r2SCAN+rVV10 gives the reaction Si-H + CH3OH → Si-OCH3 + H2 of one molecule with one Si-H bond in hydrogenated amorphous silicon carbonitride (SiCN:H) with 39% H (modelled as Si36N22C28H54) (at one 1.5 Å bond picked as typical, with the attacked Si bonded to 1 H, 1 N and 2 C, and the leaving H to 1 Si, at the transition state) (remark: the glass is a bond-switching model) an atoms-in-molecules (AIM) charge on the Si undergoing attack of 2.82 e, a q_Bader(leaving H) of -0.60 e, a q_Bader(O of the molecule) of -1.28 e and an atoms-in-molecules (AIM) net charge of the transferred hydrogen of 0.54 e.
r2SCAN+rVV10 gives the reaction Si-O + H2O → Si-OH + H-O of one molecule with one Si-O bond in methylated silica glass (SiCOH) with three Si atoms for every two methyl groups (simulation cell Si₂₇C₁₈O₄₅H₅₄) (unreacted host alone, at one 1.63 Å bond selected for a low saddle-point energy, between the attacked Si (bonded to 4 O) and the leaving O (bonded to 2 Si, bond angle 126°)) (remark: the glass is a bond-switching model) an atoms-in-molecules (AIM) charge on the Si undergoing attack of 3.26 e and a q_Bader(leaving O) of -1.64 e.
r2SCAN+rVV10 predicts that the reaction Si-C + H2 → Si-H + H-C of one molecule with one Si-C bond in a-SiBCN (8 at.% H, Si₂₈B₂₄N₅₄C₈H₁₀ supercell) (at one 1.77 Å bond picked for a low transition state and for a low product, with the attacked Si bonded to 2 N and 1 C, and the leaving C to 1 B and 2 Si at angles of 110° and 117° to the bond, with the molecule beside it, before it reacts) (remark: the glass is a bond-switching model) has an atoms-in-molecules (AIM) charge on the Si undergoing attack of 2.78 e, a q_Bader(leaving C) of -2.62 e, a Bader charge of the molecule's attacking hydrogen of -0.02 e and an atoms-in-molecules (AIM) net charge of the transferred hydrogen of 0.00 e.
r2SCAN+rVV10 predicts that the reaction Si-O + H2O → Si-OH + H-O of one molecule with one Si-O bond in a-Si₂N₂O (with the unreacted molecule next to a single site chosen for low TS energy (bond length 1.63 Å, attacked Si bound to 3 O and 1 N, leaving O bound to 2 Si at 122° to the bond)) (remark: a learned potential made the glass) has an atoms-in-molecules (AIM) charge on the Si undergoing attack of 3.22 e, a q_Bader(leaving O) of -1.62 e, a q_Bader(O of the molecule) of -1.36 e and an atoms-in-molecules (AIM) net charge of the transferred hydrogen of 0.67 e.
r2SCAN+rVV10 predicts that the reaction Si-OH + H2O → Si-OH + H2O of one molecule with one Si-OH bond in amorphous SiO2 with one OH group to six Si (modelled as Si36O75H6) (at one 1.62 Å bond picked for a low product, with the attacked Si bonded to 4 O, and the leaving O to 1 H and 1 Si at an angle of 116° to the bond, with the molecule beside it, before it reacts) (remark: the glass is a bond-switching model) has an atoms-in-molecules (AIM) charge on the Si undergoing attack of 3.27 e, a q_Bader(leaving O) of -1.42 e, a q_Bader(O of the molecule) of -1.35 e and an atoms-in-molecules (AIM) net charge of the transferred hydrogen of 0.67 e.
r2SCAN+rVV10 predicts that the reaction Si-O + H2 → Si-H + H-O of one molecule with one Si-O bond in methylated silica glass (SiCOH) with three Si atoms per methyl group (simulation cell Si₃₀C₁₀O₅₅H₃₀) (TS for attack on Si with 4 O ligands, at one bond of length 1.63 Å selected for a low transition state, leaving O attached to 2 Si at 126° relative to the bond) (remark: the glass is a bond-switching model) has an atoms-in-molecules (AIM) charge on the Si undergoing attack of 3.21 e, a q_Bader(leaving O) of -1.53 e, a Bader charge of the molecule's attacking hydrogen of -0.50 e and an atoms-in-molecules (AIM) net charge of the transferred hydrogen of 0.45 e.
r2SCAN+rVV10 gives the reaction Si-C + HF → Si-F + H-C of one molecule with one Si-C bond in a-SiOC (9 at.% C, H-free, Si₄₂C₁₀O₆₄ supercell) (at one 1.89 Å bond picked as typical, with the attacked Si bonded to 2 O and 2 C, and the leaving C to 4 Si at angles of 82°, 112° and 120° to the bond, at the transition state) (remark: the glass is a bond-switching model) an atoms-in-molecules (AIM) charge on the Si undergoing attack of 3.07 e, a q_Bader(leaving C) of -2.55 e, a q_Bader(F of the molecule) of -0.77 e and an atoms-in-molecules (AIM) net charge of the transferred hydrogen of 0.48 e.
r2SCAN+rVV10 predicts that the reaction Si-O + HF → Si-F + H-O of one molecule with one Si-O bond in a-SiO₂ (pre-reaction complex at a representative 1.62 Å Si–O bond, attacked Si coordinated by 4 O, leaving O by 2 Si at 128° to that bond) (remark: a learned potential made the glass) has an atoms-in-molecules (AIM) charge on the Si undergoing attack of 3.26 e, a q_Bader(leaving O) of -1.62 e, a q_Bader(F of the molecule) of -0.78 e and an atoms-in-molecules (AIM) net charge of the transferred hydrogen of 0.75 e.
r2SCAN+rVV10 predicts that the reaction Si-O + HF → Si-F + H-O of one molecule with one Si-O bond in a-Zn₂SiO₄ (at one 1.63 Å bond picked as typical, with the attacked Si bonded to 4 O, and the leaving O to 1 Si and 2 Zn at angles of 122° and 129° to the bond, in the product) (remark: a learned potential made the glass; other bonds change too) has an atoms-in-molecules (AIM) charge on the Si undergoing attack of 3.24 e, a q_Bader(leaving O) of -1.28 e, a q_Bader(F of the molecule) of -0.87 e and an atoms-in-molecules (AIM) net charge of the transferred hydrogen of 0.63 e.
r2SCAN+rVV10 predicts that the reaction Si-H + H2O → Si-OH + H2 of one molecule with one Si-H bond in hydrogenated amorphous SiC with 42 atomic percent hydrogen (simulated as Si₄₀C₄₄H₆₀) (at one 1.49 Å bond picked for a low transition state, with the attacked Si bonded to H at 1.49, C at 1.85, C at 1.93 and C at 1.97 Å, and the leaving H to 1 Si, at the transition state) (remark: the glass is a bond-switching model) has an atoms-in-molecules (AIM) charge on the Si undergoing attack of 2.74 e, a q_Bader(leaving H) of -0.52 e, a q_Bader(O of the molecule) of -1.30 e and an atoms-in-molecules (AIM) net charge of the transferred hydrogen of 0.44 e.
r2SCAN+rVV10 gives the reaction Si-F + NH3 → Si-NH2 + HF of one molecule with one Si-F bond in fluorinated silicate glass (SiOF) containing 7 at.% F (Si₃₆F₈O₆₈ cell) (at one 1.58 Å bond picked for a low product, with the attacked Si bonded to 1 F and 3 O, and the leaving F to 1 Si, with the molecule beside it, before it reacts) (remark: the glass is a bond-switching model) an atoms-in-molecules (AIM) charge on the Si undergoing attack of 3.26 e, a q_Bader(leaving F) of -0.87 e, a q_Bader(N of the molecule) of -1.41 e and an atoms-in-molecules (AIM) net charge of the transferred hydrogen of 0.48 e.
r2SCAN+rVV10 gives the reaction Si-N + NH3 → Si-NH2 + H-N of one molecule with one Si-N bond in a-SiCN:H (21 at.% H, Si₄₆N₃₂C₂₆H₂₈) (at one 1.86 Å bond picked as typical, with the attacked Si bonded to 2 N and 2 C, and the leaving N to 3 Si at angles of 117° and 128° to the bond, before the molecule comes) (remark: the glass is a bond-switching model) an atoms-in-molecules (AIM) charge on the Si undergoing attack of 2.82 e and a q_Bader(leaving N) of -2.27 e.
r2SCAN+rVV10 predicts that the reaction Si-O + H2 → Si-H + H-O of one molecule with one Si-O bond in a-SiOCN (11 at.% H, Si₄₀O₄₀N₁₈C₁₀H₁₄ supercell) (at one 1.66 Å bond picked for a low product, with the attacked Si bonded to 2 O, 1 N and 1 C, and the leaving O to 2 Si at an angle of 172° to the bond, with the molecule beside it, before it reacts) (remark: the glass is a bond-switching model) has an atoms-in-molecules (AIM) charge on the Si undergoing attack of 3.08 e, a q_Bader(leaving O) of -1.64 e, a Bader charge of the molecule's attacking hydrogen of 0.01 e and an atoms-in-molecules (AIM) net charge of the transferred hydrogen of -0.01 e.
r2SCAN+rVV10 gives the reaction Si-N + H2 → Si-H + H-N of one molecule with one Si-N bond in hydrogenated amorphous silicon nitride (SiN:H) with 20% H (modelled as Si44N62H26) (at one 1.71 Å bond picked as typical, with the attacked Si bonded to 4 N, and the leaving N to 3 Si at angles of 117° and 126° to the bond, in the product) (remark: the glass is a bond-switching model; the attacked bond doesn't fully break) an atoms-in-molecules (AIM) charge on the Si undergoing attack of 3.04 e, a q_Bader(leaving N) of -2.05 e, a Bader charge of the molecule's attacking hydrogen of -0.69 e and an atoms-in-molecules (AIM) net charge of the transferred hydrogen of 0.45 e.